| crystal | symmetry | theory | CIELAB lightness L* | CIELAB a* (+ red, − green) | color parameter b* | chroma (C*_ab) |
|---|---|---|---|---|---|---|
| La₃Ni₄In₇ | C2/m | r2SCAN meta-GGA | 78 | 2 | 3 | 4 |